Within r²SCAN+D3(BJ), fluorite MgF2 (space group Fm-3m) (remark: doubtful) is found to have a minimum optical phonon frequency ω_min at the Γ point (imaginary modes negative) of 282.2 cm^-1. GaN2Y (space group #156) was studied in SevenNet-l3i5 (machine-learned potential), where its minimum optical phonon frequency ω_min at the Γ point (imaginary modes negative) equals 113.1 cm^-1. AgBiPd2 (space group #225) was studied in GGA-PBEsol, where its minimum optical phonon frequency ω_min at the Γ point (imaginary modes negative) equals 106.2 cm^-1. Ge5PbSn4 (space group #160) was studied in GFN1-xTB (tight binding), where its minimum optical phonon frequency ω_min at the Γ point (imaginary modes negative) equals 20.38 cm^-1.